DFT results

Zn4InGaO7 (space group P63/mmc), -3.6% biaxial strain parallel to (11-20), zero out-of-plane strain
functional: r2SCAN
calculated E_gap: 1.7 eV
expt.: Zn4InGaO7 (amorphous): optical gap 2.85 eV (298 K, nominal target composition, film Zn content differs, Tauc plot)

MgTi4SnC2 (space group P-6m2)
functional: r2SCAN
calculated E_gap: 0.0 eV

Cs2SrZn2Se3S (space group Cm)
functional: PBEsol+D3(BJ)
calculated E_gap: 1.7 eV

Au4InSn3 (space group Pmm2)
functional: HSE06
calculated E_gap: 0.0 eV